Simulation summary

non-crystalline 86.4ZrO2–13.6Al2O3 (mol%) by r²SCAN+rVV10 (remark: a learned potential made the glass) => average Born effective charge of Al 3.01 e, average Born effective charge of O -2.43 e, average Born effective charge of Zr 5.06 e
non-crystalline 67HfO2–20ZrO2–13SiO2 (mol%) by r²SCAN+rVV10 (remark: a learned potential made the glass) => average Born effective charge of Hf 4.97 e, average Born effective charge of O -2.41 e, average Born effective charge of Si 3.57 e, average Born effective charge of Zr 5.06 e
non-crystalline Si43N31H26 (1.986 g/cm3) by r²SCAN+rVV10 (remark: a learned potential made the glass) => average Born effective charge of H -0.31 e, average Born effective charge of N -2.52 e, average Born effective charge of Si 2.00 e
non-crystalline 69.5ZrO2–23.5TiO2–7Bi2O3 (mol%) by r²SCAN+rVV10 (remark: a learned potential made the glass) => average Born effective charge of Bi 4.50 e, average Born effective charge of O -2.64 e, average Born effective charge of Ti 4.80 e, average Born effective charge of Zr 5.32 e
non-crystalline 72.8SnO2–15.6Ga2O3–11.6ZnO (mol%) by r²SCAN+rVV10 (remark: a learned potential made the glass) => average Born effective charge of Ga 3.05 e, average Born effective charge of O -2.04 e, average Born effective charge of Sn 4.06 e, average Born effective charge of Zn 2.27 e
non-crystalline Si0.62Mg0.17Ba0.11Al0.1O1.215N0.304 by r²SCAN+rVV10 (remark: a learned potential made the glass) => average Born effective charge of Al 2.69 e, average Born effective charge of Ba 2.65 e, average Born effective charge of Mg 2.02 e, average Born effective charge of N -2.09 e, average Born effective charge of O -1.80 e, average Born effective charge of Si 3.08 e
non-crystalline Al0.52Hf0.32Si0.16O1.491N0.166 by r²SCAN+rVV10 (remark: a learned potential made the glass) => average Born effective charge of Al 2.89 e, average Born effective charge of Hf 4.62 e, average Born effective charge of N -2.41 e, average Born effective charge of O -2.08 e, average Born effective charge of Si 3.37 e
non-crystalline 72.8HfO2–15.6Y2O3–11.6SiO2 (mol%) by r²SCAN+rVV10 (remark: a learned potential made the glass) => average Born effective charge of Hf 4.83 e, average Born effective charge of O -2.39 e, average Born effective charge of Si 3.47 e, average Born effective charge of Y 3.91 e
amorphous Hf64La36 oxide by r²SCAN+rVV10 (remark: a learned potential made the glass) => average Born effective charge of Hf 4.88 e, average Born effective charge of La 4.21 e, average Born effective charge of O -2.55 e
amorphous Ti88Ta12 oxide by r²SCAN+rVV10 (remark: a learned potential made the glass) => average Born effective charge of O -2.66 e, average Born effective charge of Ta 6.56 e, average Born effective charge of Ti 5.36 e
amorphous Al68Hf27La5 oxide by r²SCAN+rVV10 (remark: a learned potential made the glass) => average Born effective charge of Al 2.88 e, average Born effective charge of Hf 4.60 e, average Born effective charge of La 4.10 e, average Born effective charge of O -2.08 e
non-crystalline Si0.82Al0.18O0.472N0.959 by r²SCAN+rVV10 (remark: a learned potential made the glass) => average Born effective charge of Al 2.83 e, average Born effective charge of N -2.32 e, average Born effective charge of O -1.99 e, average Born effective charge of Si 3.25 e